Computed values

PdTeSe (space group P3m1, No. 156), (11-20) surface plane, 3.9-Å-thick slab; DFT-PBEsol; electron affinity: 4.12 eV
MnNiTe2 (space group P-3m1), (10-10) surface, 3.5 Å film; DFT-PBEsol; work function: 4.58 eV
Al₂SbAs (space group P4mm, No. 99); PBE+D3(BJ); lattice constant a: 4.115 Å; lattice constant c: 5.474 Å; density: 4.489 g/cm³; mean distance to the nearest neighbour: 2.613 Å; mean spacing of the layers: 5.474 Å
CoNiAl₂ (space group P2₁, No. 4), (100) surface plane, 13.7-Å-thick slab; r²SCAN+rVV10; work function: 4.67 eV
HfZr₂TiSi₄ (space group Pm, No. 6), Sc_Zr (site 1 of 2), substitution level 1/8; DFT-PBE; density of states within about 0.4 eV of the Fermi level: 0.364 states/eV per atom
Pb₂CaWO₆ (space group I4/m, No. 87); DFT-r2SCAN; mean electron effective mass: 0.85 electron masses
NaCl-type NaI, neutral Fᵢ, sodium-rich, 32 atoms/cell; DFT-PBEsol; formation energy: -1.23 eV
ScInN₂ (space group R-3m, No. 166), neutral V_N, 28-atom host supercell; r²SCANh (remark: doubtful); net spin moment of the cell: 0.500 μB; largest spin moment on one atom: 0.022 μB
NbWO₄ (space group P-42₁m, No. 113), (100) surface plane, 9.9-Å-thick slab; DFT-PBE (remark: doubtful); work function: 5.04 eV
W₂TiSnS₈ (space group C2/m, No. 12); r²SCAN+D3(BJ); density of states within about 0.4 eV of the Fermi level: 0.389 states/eV per atom
Zr₂TiN₃ (space group I4/mmm, No. 139), (110) surface plane, 9.0-Å-thick slab; DFT-PBE; mean distance to the nearest neighbour: 2.140 Å; distance between the film's outermost nuclei: 6.883 Å; shortest distance between two atoms: 2.020 Å
cubic BaSnO3 (space group Pm-3m), In substituting for Sn, 1 in 8; DFT-PBEsol; computed widest gap near the Fermi level: 1.009 eV; computed gap between filled and empty levels: 0.000 eV [experiment: undoped BaSnO3 (perovskite, Pm-3m): band gap = 3.0 eV (approximate)]
B19 MoIr (space group Pmma, No. 51), (110) surface plane, 10.6-Å-thick slab; DFT-PBEsol; density of states within about 0.2 eV of the Fermi level: 0.888 states/eV per atom
FeSe, thin (10-10)-oriented layer, roughly 10 Å in thickness, outermost Se sites occupied by Te; DFT (LDA); work function: 4.65 eV
Sc₂TiSiO₇ (space group Cm, No. 8), neutral V_O (site 4 of 5), 33-atom host supercell; DFT-PBEsol; mean outward shift of the defect site's first shell of neighbours: -0.011 Å; largest shift of a host atom: 0.216 Å
Ru₂Pt₂NiAl₅ (space group P4mm, No. 99), (110) surface plane, 8.7-Å-thick slab; DFT-PBE; work function: 4.79 eV